First-principles data

- Ba1 Hf2 O5 [#65]: DFT-PBE magnetic moment 0.0 μB/atom
- Mg1 Mn1 O6 Ti1 V1 [#1]: DFT-r2SCAN magnetic moment 0.0 μB/atom
- Sr2Pb2CuFeO6 [Pnc2]: r²SCAN+U magnetic moment 0.0 μB/atom
- Cs2 Sc1 Ta1 Te6 [#225]: DFT-r2SCAN magnetic moment 0.0 μB/atom
- F4 La2 Te1 [#166]: r²SCAN+U magnetic moment 0.0 μB/atom
- Cu2ZnTcO6 [Fmmm]: DFT-r2SCAN magnetic moment 0.0 μB/atom
- Pt2 Zn1 Zr1 [#225]: DFT-r2SCAN magnetic moment 0.0 μB/atom
- Cs2Ag3ZrF12 [R-3m]: DFT-r2SCAN magnetic moment 0.1 μB/atom
- rock salt strontium selenide [#225]: HSEsol magnetic moment 0.0 μB/atom
- Br6 Ca2 Mg1 [#162]: r²SCAN+rVV10 magnetic moment 0.0 μB/atom
- Ba2 Li1 N3 Ti1 [#129]: DFT-r2SCAN magnetic moment 0.0 μB/atom
- tetragonal Ruddlesden-Popper Sr3Hf2O7: r²SCAN0 magnetic moment 0.0 μB/atom
- Ba1 Hg1 O2 [#166]: DFT-r2SCAN magnetic moment 0.0 μB/atom
- Ruddlesden-Popper strontium orthotitanate [#139]: DFT-r2SCAN magnetic moment 0.0 μB/atom
- B4 C1 P4 Si1 [#160]: DFT-PBE magnetic moment 0.0 μB/atom
- Ga1 Ir3 S2 Sn1 [#166]: DFT-r2SCAN magnetic moment 0.0 μB/atom
- La2 Mo1 O6 [#142]: DFT-r2SCAN magnetic moment 0.0 μB/atom
- Cl2 I1 Rb2 [#65]: DFT-PBE magnetic moment 0.0 μB/atom
- Cs1 Lu1 Te2 [#194]: r²SCAN+rVV10 magnetic moment 0.0 μB/atom
- H1 Ir1 O2 [#31]: DFT-r2SCAN magnetic moment 0.0 μB/atom
- Al6 Mo1 [#63]: DFT-r2SCAN magnetic moment 0.0 μB/atom
- P3 Y4 [#139]: r²SCAN+rVV10 magnetic moment 0.0 μB/atom
- Ag2 F11 Li4 [#8]: DFT-r2SCAN magnetic moment 0.0 μB/atom
- Ge1 Li1 Mg2 [#225]: DFT-PBE magnetic moment 0.0 μB/atom
- Cr2 Li9 N7 [#1]: DFT-r2SCAN magnetic moment 0.0 μB/atom
- Bi1 Mg1 Na1 [#129]: DFT-r2SCAN magnetic moment 0.0 μB/atom
- Co3 F12 Mn1 [#2]: r²SCAN+U magnetic moment 0.4 μB/atom
- Fe9 Si4 Ti3 [#221]: DFT-PBE magnetic moment 0.2 μB/atom
- Cr1 Na1 O4 Ti1 [#10]: DFT-r2SCAN magnetic moment 0.0 μB/atom
- B4 Na1 O8 Sm1 [#18]: DFT-r2SCAN (remark: 4f moments left out) magnetic moment 0.0 μB/atom
- Co4 Fe1 Mn1 Si2 [#123]: DFT-PBE magnetic moment 1.4 μB/atom; vs expt.: Co2Fe0.5Mn0.5Si (alloy, Heusler, Fm-3m): saturation moment per atom 1.38 μB (epitaxial film, SQUID magnetometry)
- HfZr5Pt3 [Fmmm]: DFT-r2SCAN magnetic moment 0.0 μB/atom